At the mTASK level, Ti2Ni9Zn (P4/mmm) shows an electronic density of states near the Fermi level (within about 0.4 eV) of 0.502 states/eV per atom, a spin polarization near the Fermi level of -52.83 % and a largest single-site spin moment (m_max) of 0.640 Bohr magnetons. According to HSE06+D3(BJ), Hf4TaNbSe6Te6 (P1) has an electronic density of states near the Fermi level (within about 0.4 eV) of 0.323 states/eV per atom. According to HISS, SbTe5 (P2/m) has an electronic density of states near the Fermi level (within about 0.4 eV) of 0.348 states/eV per atom. According to PBEsol, a gallium atom occupying a germanium lattice site in Mn3Ge (P63/mmc) (x_Ga = 25%) (remark: doubtful) has an electronic density of states near the Fermi level (within about 0.4 eV) of 1.278 states/eV per atom, a spin polarization near the Fermi level of 42.32 %, a total spin magnetic moment of the cell of 16.29 Bohr magnetons and a largest single-site spin moment (m_max) of 1.422 Bohr magnetons. At the HSE06+D3(BJ) level, Hf2ZrNbS8 (Pm) shows an electronic density of states near the Fermi level (within about 0.4 eV) of 0.232 states/eV per atom. According to LDA, a lead atom occupying an aluminum lattice site (site 1 of 2) in Ni4ZnAl3 (P4/mmm) (sublattice concentration 1/12) has an electronic density of states near the Fermi level (within about 0.4 eV) of 0.450 states/eV per atom. At the r2SCAN level, a nickel atom occupying a copper lattice site in Pd4Cu (I4/mmm) (sublattice concentration 1/5) (remark: doubtful) shows an electronic density of states near the Fermi level (within about 0.4 eV) of 1.152 states/eV per atom. At the HSE06 level, an arsenic atom occupying a germanium lattice site in Cu2GeS3 (Imm2) (sublattice concentration 1/5) shows an electronic density of states near the Fermi level (within about 0.4 eV) of 0.226 states/eV per atom. According to PBEsol, neutral interstitial hydrogen in Au2AgCuIn2 (P-4m2) (24-atom supercell) has an electronic density of states near the Fermi level (within about 0.4 eV) of 0.352 states/eV per atom. At the vdW-DF3-opt2 level, CaLa2Zn3 (P4/mmm) shows an electronic density of states near the Fermi level (within about 0.4 eV) of 0.840 states/eV per atom. At the HSE06 level, AgInSn2 (P4/mmm) shows an electronic density of states near the Fermi level (within about 0.4 eV) of 0.362 states/eV per atom. According to PBEsol, an aluminum atom occupying a gallium lattice site in AuGa (Pnma) (sublattice concentration 1/16) has an electronic density of states near the Fermi level (within about 0.4 eV) of 0.263 states/eV per atom. According to rev-vdW-DF2, a palladium atom occupying a hafnium lattice site in Hf2S (P63/mmc) (x_Pd = 2.08%) has an electronic density of states near the Fermi level (within about 0.4 eV) of 0.434 states/eV per atom. At the PBEsol level, CaNb6Sn6 (P6/mmm) shows an electronic density of states near the Fermi level (within about 0.4 eV) of 0.540 states/eV per atom. According to PBEsol+D3(BJ), SrCu2Al3 (P6/mmm) (remark: doubtful) has an electronic density of states near the Fermi level (within about 0.4 eV) of 0.336 states/eV per atom. According to BEEF-vdW, Y4ScS5 (I4/mmm) has an electronic density of states near the Fermi level (within about 0.4 eV) of 0.503 states/eV per atom. According to PBEsol, a neutral palladium vacancy (site 5 of 5) in Pd12AgSn3 (P4/mmm) (32-atom supercell) has an electronic density of states near the Fermi level (within about 0.4 eV) of 0.684 states/eV per atom. According to MS1, Sn4S7Te (Pm) has an electronic density of states near the Fermi level (within about 0.4 eV) of 0.089 states/eV per atom. At the OFR2 level, Rh2NiGa3 (P4/mmm) shows an electronic density of states near the Fermi level (within about 0.4 eV) of 0.459 states/eV per atom. At the r²SCAN+SOC level, Ag substituting for Pt (next to 11 Pt and 1 Rh) in RhPt8 (I4/mmm) (1 in 24) (remark: doubtful: the average over energy may be far from the value at the Fermi level itself, and can even change the other way) shows an electronic density of states near the Fermi level (within about 0.4 eV) of 1.379 states/eV per atom. According to PBEsol, an arsenic atom occupying a silicon lattice site (site 2 of 4) in Ba2Mg3Si4 (P-1) (sublattice concentration 1/16) (remark: doubtful: this method may have relaxed the cell to another structure than the given one) has an electronic density of states near the Fermi level (within about 0.4 eV) of 0.303 states/eV per atom. According to r²SCAN+rVV10, WTiMo2S8 (Imm2) has an electronic density of states near the Fermi level (within about 0.4 eV) of 0.251 states/eV per atom. At the TM level, FePd2Al4 (R-3m) shows an electronic density of states near the Fermi level (within about 0.4 eV) of 0.453 states/eV per atom. According to r2SCAN, Co substituting for Ni in Mo7Ni (Im-3m) (1 in 4) has an electronic density of states near the Fermi level (within about 0.4 eV) of 0.804 states/eV per atom, a spin polarization near the Fermi level of 1.38 % and a largest single-site spin moment (m_max) of 1.821 Bohr magnetons.